Simulation summary

* interstitially incorporated Ni in amorphous Al2SiO5, averaged over the lowest-energy site in each cell: PBEsol on r2SCAN geometries (remark: not checked against measurements; a learned potential made the glass) (+2/+1) double donor level above the valence band 1.23 eV, (+1/0) donor level above the valence band 2.22 eV, (0/-1) acceptor level above the valence band 3.67 eV